First-principles data

Formula, Symmetry, Functional, Remark, Result
C4H6O3, No. 14, r2SCAN+rVV10 shifted to the HSE06 gap, -, direct-transition absorption onset at α = 1 × 10⁴ cm⁻¹ 6.52 eV; calculated absorption onset relative to the band gap 0.24 eV; direct-transition absorption onset at α = 10 × 10⁴ cm⁻¹ 6.75 eV; α_direct at λ = 589 nm 0.00 per μm; ideal PCE at 0.5 μm absorber thickness (direct transitions only) 0.0 %
Na3Gd(CO3)3, No. 40, r2SCAN, -, effective density of states for holes at T = 300 K 8.5e+19 cm⁻³; separation of the two highest valence bands in the VBM spin channel 0.17 eV; ΔE to VB top of opposite spin 0.12 eV
Ag2ZrSe3, No. 1, r2SCAN, -, VB1–VB2 splitting 0.15 eV
TaC2H6TeCl5, No. 36, HSE06, -, calculated bandgap energy 2.71 eV
CaCd2IrO6, No. 14, r2SCAN, -, magnetization M 0.00 μB/atom
La5Pd, No. 65, r2SCAN, -, main component V_zz of the EFG tensor at Pd -14.2 ×10²¹ V/m²; EFG asymmetry parameter η at the Pd site 0.06; magnitude of e²qQ/h at the Pd site 227 MHz; highest-frequency Pd NQR line 68.0 MHz
Sc6Zn23Ge, No. 225, r2SCAN, -, bare intraband plasma frequency ħω_p 3.35 eV; energy of the lowest-lying plasmon 13.21 eV; localised surface plasmon Q factor (−ε_1/ε_2) for 633 nm light 0.20; solar absorptance of an opaque sample 38 %; luminous transmittance T_lum for a 10 nm thin film 24 %; average interband ε₂ between 800 and 2500 nm 53
CaMnF4, No. 15, r2SCAN+U, -, V/N 13.1 Å^3/atom
CaAu2ZnAl, I-4m2, r2SCAN, -, rigidity modulus 13.5 GPa; elastic modulus 38.4 GPa; negative ratio of transverse to axial strain 0.42; mass density 8.70 g/cm3; K 78.0 GPa; universal elastic anisotropy index 7.3
HfRu4Zn2Ge, No. 123, r2SCAN, -, Ru spin moment magnitude (with SOC) 0.27 μ_B; net spin magnetic moment including spin–orbit interaction 1.07 μB per formula unit
SrRh6Ge3Si, P-6m2, r2SCAN, -, imaginary dielectric function ε_2 (interband only) at 3 eV 13; imaginary dielectric function ε_2 (interband only) at 5 eV 7.9
Ti3Al7, No. 12, r2SCAN, -, bulk modulus B 117 GPa
CsCo2ScCl8, C2/m, r2SCAN+U+rVV10 shifted to the HSE06 gap, -, n_∞ 1.74; high-frequency relative permittivity 3.03; n at 589 nm 1.78; long-wavelength Δn 0.034; birefringence at 589 nm 0.038; ν_d 30
HfZrFeNi, No. 216, r2SCAN, -, "optical dielectric constant (real part, 633 nm) 3.0; imaginary part of the dielectric constant at a wavelength of 633 nm 18"
Zr2AuGe2, No. 127, r2SCAN, -, mean Bader atomic volume of zirconium 15.0 Å³; mean Bader atomic volume of gold 23.6 Å³; mean Bader atomic volume of germanium 19.2 Å³
Ba8RhCu2, C2/m, r2SCAN+rVV10, -, mean Bader atomic volume of barium 51.7 Å³; mean Bader atomic volume of rhodium 40.9 Å³; mean Bader atomic volume of copper 37.9 Å³
CrMn2Rh, P4/mmm, r2SCAN, "may be wrong, to judge by measurements", mean local plus induced spin moment per Cr atom 3.24 μ_B; mean local plus induced spin moment per Mn atom 4.12 μ_B
RbLiNd2Se4, Cmcm, r2SCAN+rVV10, -, effective mass of electrons 0.53 m_e
ZrCoAl2, Pnma, r2SCAN, -, V/N 15.6 Å^3/atom
Mg3V2Al18, No. 227, r2SCAN, -, bare intraband plasma frequency ħω_p 2.48 eV; energy of the lowest-lying plasmon 16.15 eV; localised surface plasmon Q factor (−ε_1/ε_2) for 633 nm light 0.17; solar absorptance of an opaque sample 30 %; luminous transmittance T_lum for a 10 nm thin film 9 %; average interband ε₂ between 800 and 2500 nm 70
RhHf2N2, No. 139, r2SCAN, -, main component V_zz of the EFG tensor at N 3.07 ×10²¹ V/m²; EFG asymmetry parameter η at the N site 0.00; magnitude of e²qQ/h at the N site 1.52 MHz; highest-frequency N NQR line 1.14 MHz
Na2Cr2SnS6, No. 12, r2SCAN + spin-orbit coupling, -, magnetocrystalline anisotropy energy per unit volume 0.036 MJ/m³; magnetocrystalline anisotropy (MCA) 0.025 meV per magnetic atom
Rb2K4Au2O, No. 139, r2SCAN, -, net spin magnetic moment including spin–orbit interaction 0.49 μB per formula unit
TlNpVO6, No. 5, r2SCAN+U, -, magnetization M 0.11 μB/atom